Formula; Space group; Theory; Fermi contact hyperfine field at Fe [T]
CrFeRb4O8; P21/m, #11; r²SCAN, contact part; 7.0